Calculated properties

MACE-MPA-0 (machine-learned potential) run on Ta2GaC MAX phase (P63/mmc), +2.4% uniaxial strain along [1-100] (remark: without LO-TO splitting) finished: maximum zone-center phonon frequency (no LO-TO splitting) = 551 cm^-1
evGW@r2SCAN run on AuC4CuRb2 (No. 47) finished: theoretical E_gap = 3.86 eV
HISS run on Au2CrO2 (No. 164), ε_biax = -0.5% in the (0001) plane finished: spin polarisation of the electronic states near the Fermi level = 60.95 %, highest spin moment of any atom = 2.605 Bohr magnetons, strain energy per atom = 0.625 meV per atom, average in-plane stress (tensile positive) = -1.540 GPa
DFT-PBEsol run on AgF2 (argentic fluoride) (No. 14), +1% equibiaxial strain in (001), other strain components zero finished: density of states within about 0.2 eV of the Fermi energy = 0.431 states/eV per atom, strain energy per atom = 1.064 meV per atom, average in-plane stress (tensile positive) = 1.132 GPa